DFT results

K₃YSi₂O₇ in P6₃/mcm, #193 by r2SCAN -> average volume per atom 15.5 Å³ per atom
alpha-quartz-type BeF₂ by r²SCAN, with faces that a learned potential relaxed and DFT didn't -> 5 nm particle formation energy from slabs optimized with a machine learning potential rather than DFT -3.431 eV/atom
Ba₂MgAsP in C2/m, #12, (001) surface by r2SCAN -> E_surf 0.43 J/m^2
LiTi₄O₈ in Cm, #8 by r2SCAN -> elongation ratio of the Wulff shape 1.19, flatness of the minimum-surface-energy crystal shape 1.033, area fraction of the dominant facet family in the Wulff shape 38 %, mean surface energy of the equilibrium morphology 0.83 J/m^2, energy of formation for a particle 5 nanometres in size -3.094 eV/atom, equilibrium morphology sphericity 0.87
Ca₅Ti₂N₆ in C2/c, #15 by r2SCAN -> bulk modulus K 83 GPa
ordered Ga₀.₅Al₀.₅Sb in R3m, #160 by r2SCAN -> total magnetic moment per atom 0.00 μB per atom
Sr3Ir in P-31m by r²SCAN+rVV10 -> mass density 4.47 g/cc, energy above the lowest-energy combination of other phases 103 meV atom⁻¹, energy of cohesion 3.43 eV/atom, Fermi-level density of states 0.51 per eV per atom
Rh₇Bi₄S₄ in C2/m, #12 by r2SCAN -> bulk modulus K 123 GPa
Sr₂NiTaO₆ in I4/m, #87 by r2SCAN -> elongation ratio of the Wulff shape 1, flatness of the minimum-surface-energy crystal shape 1.012, area fraction of the dominant facet family in the Wulff shape 31 %, mean surface energy of the equilibrium morphology 1.22 J/m^2, energy of formation for a particle 5 nanometres in size -2.636 eV/atom, equilibrium morphology sphericity 0.96
Y₅ZrNbO₁₂ in P1, #1 by r2SCAN -> total magnetic moment per atom 0.00 μB per atom
La₃NdHf₄O₁₄ in R3̄m, #166 by r2SCAN (remark: 4f levels left out) -> computed electronic band gap 4.70 eV
olivine-type Li₂ZnI₄, neutral zinc vacancy (V_Zn) by r²SCAN+rVV10 -> net magnetic moment of the vacancy supercell relative to the pristine supercell 0.00 μ_B
Cu₃Ru₄O₁₂ in Im3̄, #204, (321) surface by r2SCAN -> E_surf 1.53 J/m^2
MnIr3Al4 in Pmmm by r2SCAN -> signed spin polarisation of the current (majority +, minority −) -6 %, lowest plasma frequency ω_p along any direction 3.30 eV, maximum plasma frequency over all directions 5.14 eV, bulk resistivity times mean free path, ρ_0λ 16.5 10⁻¹⁶ Ω m², ρλ along the best axis 11.3 10⁻¹⁶ Ω m², ρ × λ (worst-case axis) 26.9 10⁻¹⁶ Ω m²
ordered MgTe₀.₅S₀.₅ in I4̄2d, #122 by the study of doping limits (r²SCAN+rVV10, against HSE06's band edges) -> E_CBM − E_pin for n-type doping -0.33 eV, E_pin(p-type) − E_VBM 0.33 eV, doping limit (lesser of n-type and p-type) -0.33 eV
InSbBr₆ in C2, #5 by r²SCAN+rVV10 -> computed electronic band gap 2.40 eV
TaRu₃ in Pm3̄m, #221, dilute-limit Au incorporation by r2SCAN -> Au solution energy E_sol -0.08 eV, enthalpy of solution of Au at saturation -0.08 eV, Au impurity relaxation volume Ω_rel 2.7 Å^3
Li₆Ni₉CoO₂₀ in C2/m, #12 by r2SCAN -> computed electronic band gap 0.00 eV
MgGa2SnN4 in Pmn21 by HSE06 -> computed E_g^dir 2.57 eV, computed SOC-corrected band gap 2.57 eV
Hf₂FeSi₂ in C2/m, #12 by r2SCAN -> highest magnetic moment on any atom 1.52 μ_B, magnetization 0.00 T, spin polarization ratio at the Fermi energy (absolute value) 0.00 %, energy of the lowest non-ferromagnetic order relative to the ferromagnetic state -67 meV per magnetic atom
In2GeS in I-42d by HSE06+D3 -> computed E_g^dir 0.81 eV, computed SOC-corrected band gap 0.79 eV, mass density 5.19 g/cc, energy above the lowest-energy combination of other phases 74 meV atom⁻¹
zinc-blende ZnS in F-43m by DD-RSH-CAM -> computed DD-RSH-CAM band gap 4.08 eV [expt.: band gap = 3.6 eV (sphalerite, at Γ)]
BaRuO₄ in P2₁/c, #14 by r2SCAN -> computed electronic band gap 1.19 eV
CeRhCd in Cmcm, #63 by r2SCAN (remark: the magnetic order is undecided) -> highest magnetic moment on any atom 0.40 μ_B, magnetization 0.00 T, spin polarization ratio at the Fermi energy (absolute value) 0.00 %, energy of the lowest non-ferromagnetic order relative to the ferromagnetic state 0.0 meV per magnetic atom
Ti3VMo in C2/m, (11-3) surface by r2SCAN -> E_surf 2.13 J/m^2
Mn2Fe3Ga3 in Cm by r2SCAN -> G-modulus 51 GPa, Young's modulus of elasticity 133 GPa
β-Be₃N₂ by r²SCAN+rVV10 -> bulk modulus K 224 GPa
ordered CdTe₀.₅S₀.₅ in P3m1, #156, (112̄0) surface by r²SCAN+rVV10 -> E_surf 0.31 J/m^2
ZrGe7Si16S48 in C2 by r²SCANh -> computed SOC-corrected band gap 2.73 eV, mass density 2.60 g/cc, energy above the lowest-energy combination of other phases 82 meV atom⁻¹
HoCrB₄ in Pbam, #55 by HSE06 (remark: 4f moments left out) -> highest magnetic moment on any atom 2.11 μ_B, magnetization 0.00 T
Ta₄GaB in P4/nbm, #125, (332) surface by r2SCAN -> E_vac − E_F 4.40 eV
Ca₂Pd₅As₂ in P4/mmm, #123, (001) surface by RPA, on RPBE's structures -> hydrogen adsorption energy in the random phase approximation 0.34 eV, CO adsorption energy (RPA) -0.38 eV, RPA adsorption energy of H relative to that of CO 0.71 eV